First-principles data

crystal & space group & theory & remark & result \\
\hline
dizirconium silicide & P6$_3$/mmc & WC & doubtful: it includes the strain energy of another functional's geometry & energy relative to the I4/mcm structure 172.2 meV/atom \\
Hf$_3$Co & Cmcm & r²SCAN & - & energy of formation -0.16 eV per atom \\